Simulation summary

gaseous CuCl(SMe2), name: chloro(dimethyl sulfide)copper by G0W0@ωB97X-D3(BJ)//ωB97X-D3(BJ) (remark: not checked against measurements) => vertical ionization energy from occupied level 1 (counted from the HOMO, degenerate levels as one) 9.0 eV, vertical ionization energy from occupied level 2 (counted from the HOMO, degenerate levels as one) 9.1 eV, vertical ionization energy from occupied level 3 (counted from the HOMO, degenerate levels as one) 9.9 eV, vertical ionization energy from occupied level 4 (counted from the HOMO, degenerate levels as one) 10.5 eV, vertical ionization energy from occupied level 5 (counted from the HOMO, degenerate levels as one) 10.5 eV, vertical ionization energy from occupied level 6 (counted from the HOMO, degenerate levels as one) 10.7 eV
ligand redistribution NiHCl(g) + SiH4(g) → NiH2(g) + SiH3Cl(g) by transition-state theory with Eckart tunneling on ωB97M-V//ωB97X-D3(BJ) (remark: not checked against measurements) => common logarithm of the high-pressure limiting rate coefficient in cm³ molecule⁻¹ s⁻¹ at 100 °C -20.1, common logarithm of the high-pressure limiting rate coefficient in cm³ molecule⁻¹ s⁻¹ at 200 °C -18.4, common logarithm of the high-pressure limiting rate coefficient in cm³ molecule⁻¹ s⁻¹ at 300 °C -17.3, common logarithm of the high-pressure limiting rate coefficient in cm³ molecule⁻¹ s⁻¹ at 400 °C -16.5
amorphous In-Ga-Zn oxide (In:Ga:Zn = 4:2:3), O atom (bonded to 2 In and 1 Ga; 3.28 Å from the defect) at an O vacancy with one H 3.5 Å away (charge -1; as H on metal; the missing O was bonded to 3 In and 1 Zn; the metals nearest to the vacant site are In at 1.9 Å, In at 2.2 Å, In at 2.2 Å, In at 2.4 Å and Zn at 2.9 Å) by DFT (r2SCAN) (remark: not checked against measurements; a learned potential made the glass; it may ionize in a larger cell; metals trap two of the electrons, and in HSE06 such forms are almost never as stable as charge +1; without the cell's charged background, about 0.2 eV higher per unit of positive charge; with the core hole its sign may differ) => initial-state ΔBE(O 1s) vs. the O mean in the defect-free film 0.17 eV, O 1s binding energy shift without final-state effects, relative to the same atom in the absence of the defect -0.12 eV
wurtzite AlN in P63mc, Ca on Al's site next to Ti on Al's site, charge -1, spin 1/2, about Cs symmetry by DD-PBE0 on HSE06 geometries => total aluminum spin population 0.05 electrons, total calcium spin population 0.00 electrons, total nitrogen spin population 0.08 electrons, total titanium spin population 0.87 electrons
H-saturated Si(111) (one H per top Si) after 7.8 nm⁻² of exchange, F replacing H, one impact of a neutral 25 eV Ar atom, perpendicular incidence, path 1.72 Å from F lying 1.6 Å above the top and 1.72 Å from Si lying at the top itself, slab temperature 0 K, at the time of largest force on the projectile by PBEsol on r²SCAN geometries (remark: not checked against measurements; one trajectory, not a mean) => system potential energy measured from that of the unperturbed target and the free projectile 13.15 eV
aqueous cleavage of the Si-Si bond of Si(OH)3-SiH2PH2 (a cluster model of phosphorus-doped silicon) by F⁻, 3 added explicit waters, c(etchant) = 1 mol/L, along the associative path by ωB97M-V/C-PCM//B3LYP-D4 (remark: this method missed its lab check) => Gibbs free energy barrier at 25 °C (largest rise from the reactants or any preceding minimum) 33.3 kJ/mol, per-bond log10 TST rate (rate in s⁻¹) for 1 M etchant at T = 25 °C 7.0
ZrCp(NMe2)3 adsorbed on bare θ-TaN(0001), ending in Ta, coverage 1.12 per nm², reacted: split into ZrC11H22N3 (on Ta) and H (on Ta), 4 Zr-C and 2 C-H bonds opened and 1 Zr-H bond formed by rev-vdW-DF2 (remark: the same calculation in r2SCAN+rVV10 missed its lab check; the surface is metastable, as it has a lower form; other products may be lower) => reactive chemisorption energy, gas-phase reference (negative = exothermic) -6.30 eV
wurtzite-structure AlN containing 8.33 at.% calcium and 8.33 at.% zirconium relative to total cations, film orientation (0001), +3% biaxial strain, single quasi-random Al40Ca4Zr4N48 supercell, lowest unconstrained path located for switching 48 formula units by DFT (r2SCAN) (remark: not checked against measurements) => energy barrier for polarization reversal 57.3 meV per formula unit
quartz (silicon(IV) oxide) in P3221, no. 154, B replacing Si neighboring K at an interstitial site, charge +1, spin 1/2, about C1 symmetry, nucleus: O with 2 Si at 1.60 to 1.62 Å, 2.48 Å from the atom with the most spin by DD-PBE0 on HSE06 geometries => isotropic hyperfine parameter a for ¹⁷O -15.2 MHz, ¹⁷O anisotropic HFCC A_aniso (A∥ = A_iso + 2A_aniso) -8.20 MHz, nuclear quadrupole coupling constant of ¹⁷O -5.19 MHz, Voronoi spin population of the atom 0.041 electrons
amorphous Ga-Zn oxide (Ga:Zn = 1:2), O atom (bonded to 2 Ga and 1 Zn; 2.73 Å from the defect) at interstitial H (charge -1; as H on metal; nearest metals Zn at 1.6 Å, Zn at 2.0 Å, Zn at 2.4 Å, Ga at 2.5 Å and Ga at 2.9 Å) by HSE06 on r²SCAN geometries (remark: such values missed their lab check; a learned potential made the glass; usually not the lowest form at this charge; includes a lasting rearrangement of the glass) => ¹⁷O C_Q 4.98 MHz
Hf–N hydrolysis step in wet etching of surface-oxidized hafnium nitride by pure water (HfF3-NH2 cluster), hydrolysis pathway, in pure water, 3 extra water molecules treated explicitly by ωB97M-V/C-PCM//B3LYP-D4 (remark: this method missed its lab check; the change with temperature is unreliable; the metal has fewer neighbors than in many solids, so may react far more easily than its film; the metal may hold too few waters; ωB97M-V's barriers on metals are below measured ones) => log10 of the reaction rate per bond in 1/s from the Eyring equation for pure water at 80 °C 6.4, log10 of the reaction rate per bond in 1/s from the Eyring equation for pure water at 160 °C 7.5
orthorhombic HfAl in Cmcm, no. 63, added Hf atom, kick-out configuration on an Al site by PBEsol + defect scattering theory (remark: not checked against measurements; less reliable, as a host atom has left its site; may depend on the cell's size) => average residual resistivity per at.% over crystal directions, dilute limit 54.8 μΩ cm per at.%
CH3CCHC(CH2)O adsorbed on Al-terminated NiAl(100) by r²SCAN+rVV10//rev-vdW-DF2 (remark: the same calculation in rev-vdW-DF2 missed its lab check) => formation energy E_f with respect to gaseous CH4, H2O and H2 3.43 eV
InAl3P4 in P-43m, Gd on Al's site, an ordered alloy, in the growth that favours it most, with chemical potentials relative to the elements of -2.93 eV for Gd and -0.74 eV for Al by r²SCAN with HSE06 band edges (remark: not converged with the cell's size; the defect may not keep this charge in a larger cell; the guest's 4f shell is frozen; not checked against measurements) => defect formation energy at the valence band maximum (q = +1) 2.43 eV, defect formation energy at the valence band maximum (q = -1) 4.80 eV, defect formation energy at the valence band maximum (q = -2) 7.83 eV
the reaction CH3OH* → CH2OH* + H* on Rh(111) precovered with 1.9 (MeCp) per nm², 1.57 nm² cell by RPBE//rev-vdW-DF2 (remark: any barrier to entering the layer is left out) => ETS − E(gas-phase reactant) 0.98 eV
short-circuited TiN(111)/Al0.67Sc0.33N(0001)/TiN(111) capacitor with a wurtzite film and Ti-terminated electrodes, 8 cation planes thick, ordered alloy with zigzag chains of the rarer cation, rock-salt TiN strained to fit the film, single domain, with Y in place of all the outermost cations at its top interface, at the bottom electrode by PBEsol with a finer k-mesh on r²SCAN+rVV10 geometries (remark: the same calculation in r2SCAN+rVV10 missed its lab check; the electrode is strained by up to 5.6%; an interface reacted; carriers spilled into the film in r2SCAN+rVV10, so barriers and fields reflect a pinned band edge, not the interface; includes any change in the interface's bonding) => ΔΦB for electrons (P away from electrode − P toward electrode) -1.08 eV
monoclinic HfO2 in P21/c, Si on Hf's site next to Si on Hf's site, charge -1, spin 1/2, about C1 symmetry, nucleus: Hf with 7 O at 2.04 to 2.23 Å, 3.46 Å from the atom with the most spin by PBEsol on HSE06 geometries (remark: this charge is never the stable one; the isotropic part lacks core polarization) => Hf-177 isotropic HFCC 11.9 MHz, axial part (A∥ − A_iso)/2 of the ¹⁷⁷Hf hyperfine tensor 0.89 MHz
bare Ta(110), C atom (in C6H18HfN3; bonded to 3 H and N; C-N 1.44 Å) of the adsorbed product of the step Hf(NMe2)4 → Hf(NMe2)3* + NMe2*, coverage 0.81 per nm² by PBEsol ΔSCF on r²SCAN+rVV10 geometries (remark: its lab check passed, but had no case like this; the product may have lower forms; the hole is probably overscreened in this small cell; a charge-transfer final state, so the main line may lie higher) => C 1s binding energy (referenced to the Fermi level, calibrated to one measured line) 285.71 eV
monoclinic BiSbTe3 in P2/m, no. 10, Ti at an interstitial site, alloy with ordered site occupancies by hybrid DFT (HSE06) (remark: this charge state isn't settled) => nearest-neighbor Ti-Te distance (charge state +3) 2.79 Å, nearest-neighbor Ti-Te distance (charge state +2) 2.87 Å
tetragonal TaAs (tantalum monoarsenide) in I41md, no. 109, free-standing 1.17 nm thick (001) film, 8 atomic planes, different top and bottom terminations (top: Ta), ordered array of 8.4 O adatoms per nm² on the upper surface, at 300 K, current flow in the poorer-conducting in-plane ⟨100⟩ direction by DFT (r2SCAN) (remark: not checked against measurements; for the clean film: a lower magnetic state may have been missed; for the clean film: magnetic here, unlike the bulk, perhaps spuriously) => ballistic conductance ratio G/G_clean (same crystallographic direction) 1.27
pristine Mo(110), band of the antisymmetric Si-C stretch of CH3 bonded to Mo and Si (one mode per cell) at the reacting site after the step SiMe3(NMe2) → SiMe3* + NMe2*, in-plane cell area of 1.1 nm² by rev-vdW-DF2 (remark: the product may have lower forms) => avg. bond length (stretching bonds) 1.932 Å
rhombohedral Bi2Se3 in R-3m, Zn on Bi's site by hybrid DFT (HSE06) (remark: this method missed its lab check) => most positive stable charge 0.00 e, lowest thermodynamically stable charge state -1 e
bare Ti(0001), ordered monolayer of the carboxylic acid C9H18O2 (R-COOH → RCOO* + ½ H2, R = octyl) by r²SCAN+rVV10 on rev-vdW-DF2 geometries (remark: not checked against measurements; r2SCAN+rVV10's magnetism here may be an artefact; a small difference, which magnifies errors; at one density or more, a carboxylate has bent over, and binds through its carbon too; at one density or more, without spin, though the layer may be magnetic) => energy change per molecule added on taking the packing density from 3.85 to 4.49 per nm² (negative if energy is released) -6.0 eV, energy change per molecule added on taking the packing density from 4.49 to 5.39 per nm² (negative if energy is released) -3.7 eV
CuAu-I ordered InGaAs2, Sn replacing In neighboring a Ga vacancy, In and Ga in alternate (001) planes (the real alloy is mostly random), charge -2, atom: As with 1 Ga at 2.42 Å and 2 In at 2.60 Å, 2.2 Å from the defect by HSE06 ΔSCF on r²SCAN geometries (remark: such values missed their lab check; one k-point can split like atoms by about 0.3 eV) => As 3d binding energy shift with respect to the pristine bulk -1.04 eV
reaction of IrCl(CO)3 with SiH2Cl2 to form Ir(SiHCl2)(CO)3 and HCl in the gas phase by transition-state theory with Eckart tunneling on ωB97M-V//ωB97X-D3(BJ) (remark: not checked against measurements) => log10 P_rxn (per collision, T = 100 °C, high-pressure limit) -11.8, log10 P_rxn (per collision, T = 200 °C, high-pressure limit) -10.5, log10 P_rxn (per collision, T = 300 °C, high-pressure limit) -9.6, log10 P_rxn (per collision, T = 400 °C, high-pressure limit) -9.0
orthorhombic Si2N2O (disilicon dinitride oxide) in Cmc21, no. 36, Fe at an interstitial site, at the global minimum of its migration energy profile by DFT (r2SCAN) (remark: not checked against measurements) => relaxation volume at charge +2, Fermi level at the top of the valence band -12.3 Å³, relaxation volume in charge state +2 with the Fermi level at the conduction band minimum 9.0 Å³
amorphous In-Ga-Zn oxide (In:Ga:Zn = 3:1:1), O atom (bonded to 2 In and 1 Ga; 3.31 Å from the defect) at an O vacancy with one H 2.2 Å away (charge -1; as H on metal; the missing O was bonded to 4 In; the metals nearest to the vacant site are In at 1.8 Å, In at 2.0 Å, In at 2.4 Å, In at 2.6 Å and In at 3.7 Å) by DFT (r2SCAN) (remark: not checked against measurements; a learned potential made the glass; it may ionize in a larger cell; metals trap two of the electrons, and in HSE06 such forms are almost never as stable as charge +1; without the cell's charged background, about 0.2 eV higher per unit of positive charge; with the core hole its sign may differ) => initial-state ΔBE(O 1s) vs. the O mean in the defect-free film -0.19 eV, O 1s binding energy shift without final-state effects, relative to the same atom in the absence of the defect -0.22 eV
m-zirconium(IV) oxide, Sc replacing Zr neighboring Sc replacing Zr, charge 0, atom: Sc with 7 O at 2.08 to 2.25 Å, part of the defect by DFT (r2SCAN) => ground-state Bader charge of Sc 2.08 e
a-In-Zn-O (cation ratio In:Zn = 1:5), Zn atom (bonded to 4 O; 2.27 Å from the defect) at interstitial H (charge +1; as a hydroxyl; nearest metals Zn at 2.3 Å, Zn at 2.4 Å, Zn at 2.5 Å, Zn at 2.5 Å and Zn at 2.8 Å) by LAK on r²SCAN geometries (remark: such values missed their lab check; a learned potential made the glass; the sign means little, as η is near 1) => ⁶⁷Zn quadrupole coupling C_Q (eQV_zz/h) 16.5 MHz
tetragonal (P42/nmc) ZrO2 with Sc on 6.25% of the cation sites, compensating vacancies on 1.56% of the O sites and uncompensated vacancies on 3.12% of the O sites, stress-free, one quasi-random Zr30Sc2O61 cell by DFT (PBEsol) (remark: not checked against measurements) => calculated energy band gap (counting any defect levels) 1.0 eV
Ca:Hf0.25Zr0.75O2 in the antipolar Pbca phase, 6.25 cation% Ca, with compensating V_O on 3.12% of O sites, fully relaxed Zr23Hf7Ca2O62 supercell, one special quasi-random structure by r²SCAN+rVV10 => cell volume normalised by the number of cation sites 33.82 Å³
Ir substituting for one Si atom at a depth of 3.0 Å in Co/Si-terminated CoSi(100) by RPBE on rescaled rev-vdW-DF2 geometries (remark: the same calculation in rev-vdW-DF2 missed its lab check on pure metals) => E_seg (vs. equivalent site 4.4 Å deep, negative when this site is preferred) -0.09 eV